DFT results

r2SCAN gives a (100) slab of aluminum nitride AlN (F-43m) (slab: 19.7 Å, cut: stepped, 2D cell: 6.18 Å × 6.18 Å) (remark: may depend on the slab's thickness; on a k-mesh that may miss the band edges) a calculated energy gap of the slab with surface states taken into account of 1.26 eV.